DFT-PBE predicts that Sc2GaIn3N6 (space group Cm) (-3% biaxial strain in the (100) plane) has a calculated bandgap energy of 1.40 eV.
DFT-PBE gives HgMnS2 (space group Cm) (-1.6% biaxial strain in the (001) plane) a calculated bandgap energy of 0.49 eV.
DFT-PBEsol gives In2GaAlO6 (space group Cm) (+4.5% shear strain between [100] and [010]) an average nearest-neighbor distance of 1.935 angstrom, a minimum first-shell coordination distance d_min of O of 1.857 angstrom and a distance from O to its farthest first-shell neighbor of 2.373 angstrom.
PBE+D3(BJ) predicts that MoWO4 (space group P-6m2, No. 187) (+2% biaxial strain in the (0001) plane) has an atomic volume of 11.8 Å³ per atom.
DFT (LDA) gives BiZnHgI (space group P3m1, No. 156) an atomic volume of 33.2 Å³ per atom.
MS2 predicts that a sheet of SnGeS4 (+2% uniaxial strain in its plane, at right angles to a shortest lattice vector) has a conduction band minimum below the vacuum level of 5.62 eV.
DFT-PBEsol predicts that GaScP2O8 (space group P-4, No. 81) (-2% biaxial strain in the (001) plane) has an ε⊥ (normal to the (001) plane) of 1.252 %.
DFT-PBEsol predicts that ScAl2As3 (space group P-6m2) (on the lattice of ScAl2P3) has an average nearest-neighbor distance of 2.529 angstrom and an average As-site bond length (6 nearest neighbors) of 2.558 angstrom.
PET-OMat-S (machine-learned potential) predicts that Hf2AgSb3 (space group P-4m2, No. 115) has a wavenumber of the lowest-lying optical phonon at the Brillouin zone centre (negative if imaginary) of 53.86 cm-1.
DFT-PBE predicts that BiPb (space group P4/mmm, No. 123) (-3% biaxial strain in the (110) plane) has an atomic volume of 32.1 Å³ per atom.
DFT-r2SCAN predicts that BaMnO3 (space group R3m) (+1.5% biaxial strain in the (0001) plane) (remark: doubtful) has a direction-averaged hole mass mh (harmonic mean) of 2.950 m₀.
DFT-PBEsol predicts that CoPdB (space group Fmmm) has a net spin moment of 0.30 μB/atom.